{"formula": "FeO", "sg": "P21/c", "xc": "a test of r2SCAN+U's magnetic order (no splitting calculated)", "HSE06-calculated average altermagnetic (AM) splitting of opposite-spin bands [eV]": 0.000}
{"formula": "NdVO3", "sg": "Pnma", "xc": "a study of an altermagnet's splitting in HSE06 (with r2SCAN+U's k-mesh correction)", "remark": "from a coarse k-mesh", "HSE06-calculated average altermagnetic (AM) splitting of opposite-spin bands [eV]": 0.009}
{"formula": "VCl2", "sg": "Fd-3m", "xc": "a test of r2SCAN+U+rVV10's magnetic order (no splitting calculated)", "HSE06-calculated average altermagnetic (AM) splitting of opposite-spin bands [eV]": 0.000}
{"formula": "CrCo3I8", "sg": "C2/c", "xc": "a study of an altermagnet's splitting in HSE06 (with r2SCAN+U+rVV10's k-mesh correction)", "remark": "from a coarse k-mesh", "HSE06-calculated average altermagnetic (AM) splitting of opposite-spin bands [eV]": 0.097}
{"formula": "corundum-type Co2O3", "xc": "a test of r2SCAN+U+rVV10's magnetic order (no splitting calculated)", "HSE06-calculated average altermagnetic (AM) splitting of opposite-spin bands [eV]": 0.000}
{"formula": "Mn2OSe", "sg": "P4/mmm", "xc": "a test of r2SCAN+rVV10's magnetic order (no splitting calculated)", "HSE06-calculated average altermagnetic (AM) splitting of opposite-spin bands [eV]": 0.000}
{"formula": "FeF3", "sg": "P6322", "xc": "a study of an altermagnet's splitting in HSE06 (with r2SCAN's k-mesh correction)", "HSE06-calculated average altermagnetic (AM) splitting of opposite-spin bands [eV]": 0.040}
{"formula": "CoNiBa2O5", "sg": "I41md", "xc": "a test of r2SCAN's magnetic order (no splitting calculated)", "HSE06-calculated average altermagnetic (AM) splitting of opposite-spin bands [eV]": 0.000}
{"formula": "MgAgO2", "sg": "P42/mmc", "xc": "a test of r2SCAN's magnetic order (no splitting calculated)", "HSE06-calculated average altermagnetic (AM) splitting of opposite-spin bands [eV]": 0.000}
{"formula": "WMnNiO6", "sg": "P42nm", "xc": "a test of r2SCAN+U's magnetic order (no splitting calculated)", "HSE06-calculated average altermagnetic (AM) splitting of opposite-spin bands [eV]": 0.000}
{"formula": "Fe(OH)2", "sg": "P-3m1", "xc": "a test of r2SCAN's magnetic order (no splitting calculated)", "HSE06-calculated average altermagnetic (AM) splitting of opposite-spin bands [eV]": 0.000}
{"formula": "CrCsCl2F", "sg": "Cc", "xc": "a study of an altermagnet's splitting in HSE06 (with r2SCAN+U+rVV10's k-mesh correction)", "HSE06-calculated average altermagnetic (AM) splitting of opposite-spin bands [eV]": 0.045}